DFT results

HSE06 gives YScTeO6 (P-31c) an ε_∞ of 3.56, an optical refractive index of 1.89, a refractive index anisotropy (Δn) of 0.118, a below-bandgap Fresnel reflectance of 0.094 and an electronic polarisability of 12.8 Å³ per formula unit.